First-principles data

W2Mn3CoGa2 (I4mm, #107) | MACE-MPA-0 (machine-learned potential) (remark: doubtful: the cell and its end members may not have kept one structure) | mixing energy relative to WCo2Ga and WMn2Ga in the P4/mmm structure 15.65 meV/atom